We ran rVV10 on VTe₂ (vanadium ditelluride) in #164 (using the SnTe₂ cell parameters) and found that its lowest optical phonon at the zone centre (negative if imaginary) is 60.13 cm⁻¹.
When LaBiV2O8 in I-4m2 is calculated with PBE0, the theoretical band gap is 5.16 eV.
We ran r2SCAN+D3(BJ) on PtHfS₄ in #164 (biaxial ε∥ = +1%, (0001) plane) and found that its energy relative to the unstrained cell is 2.590 meV/atom and its mean in-plane stress, positive in tension is 1.995 GPa.
When RbKMgCl4 in I4mm is calculated with DFT-PBEsol, the elastic constant C13 is 13.23 GPa, the elastic constant C33 is 44.05 GPa, the elastic constant C44 is 7.01 GPa, the Poisson's ratio (Hill average) is 0.293, the longitudinal speed of sound in a polycrystal is 3.893 km/s and the transverse speed of sound in a polycrystal is 2.104 km/s.